First-principles data

Q: What does DFT (r2SCAN) give for manganese disulfide [Pnnm]?
A: The maximum local moment m_max is 4.24 μB, the magnetic polarization J is 0.00 T and the energetic preference for ferromagnetism over the lowest-lying alternative ordering is -127 meV per magnetic atom.
Experimentally, MnS2 (Pa-3) has an ordered moment of 5 μB (for Mn, 4.2 K).